r²SCAN+rVV10 predicts that tetragonal Ta₃Te₂ [I4/mmm] has a mean Bader effective charge Q_B of Ta of 0.47 e and a mean Bader effective charge Q_B of Te of -0.70 e.